Calculated properties

compound  space group  system  functional  maximum first-shell Bi–neighbour separation r_max [Å]  out-of-plane strain normal to (001) [%]
monoclinic Bi2Te3O10  C2/c, monoclinic  -0.75% (001) biaxial strain  r²SCAN  2.585  0.373
monoclinic FeBi2F8  C2/m, monoclinic  +1% (001) biaxial strain  HSE06  2.826  -1.067